Calculated properties

We ran B3LYP-D4/C-PCM with 12 explicit outer waters on [MoO(C4H4O6)(OH)(H2O)2](aq) (octahedral, doublet, ligand bound by 1 alcohol O and 1 carboxyl O, protonated at alcohol O and carboxyl O; ligand, in any protonation state: L-tartrate) and found that its mean Mo–O bond length to the ligand's alcohol group is 2.001 Å, its average Mo–O(carboxyl) bond length is 2.042 Å, its mean Mo=O distance is 1.684 Å, its average Mo–O(hydroxide) bond length is 1.956 Å, its mean Mo–O(H2O) bond length is 2.253 Å and its number of H-bonds donated by the solute to the outer waters is 5.